Computed values

Task: estimate the revPBE+D3(BJ) result for the (11-20) surface of Si2CGe [R3m] (6.6 Å film).
Answer: calculated band gap 0.0 eV

Q: What does HSE06@PBE give for a 2D form of monoclinic Sb<sub>4</sub>SSe<sub>3</sub>Te<sub>2</sub> [Cm] (1 layer)?
A: The calculated smallest direct gap is 1.347 eV.